Simulation summary

Nickel replacing aluminum (NiAl) in AlN (charge -1, spin 1, about Cs symmetry, nucleus: Al with 4 N at 1.86 to 1.90 Å, 3.04 Å from the atom with the most spin) was studied in PBEsol on HSE06 geometries, where its aluminum-27 nuclear quadrupole coupling eQV_zz/h equals -2.36 MHz and its Voronoi spin population of the atom equals 0.005 electrons.
A carbon–yttrium defect pair (CO–YAl) in α-Al2O3 (charge +1, spin 1/2, about C1 symmetry, nucleus: Al with 5 O at 1.84 to 1.99 Å and 1 C at 1.98 Å, 1.98 Å from the atom with the most spin) was studied in PBEsol on HSE06 geometries (remark: a lower, rearranged state exists), where its aluminum-27 nuclear quadrupole coupling eQV_zz/h equals -10.2 MHz and its Voronoi spin population of the atom equals 0.002 electrons.